Simulation summary

Q: What does DFT-PBE give for Mg3ZnSn2Si2N8 in C2 (remark: doubtful)?
A: The hole mass (harmonic mean over directions) is 0.979 m_e.

Q: What does PET-OMAD-S (machine-learned potential) give for Ti4CN in I-4m2?
A: The volume is 12.7 Å³/atom.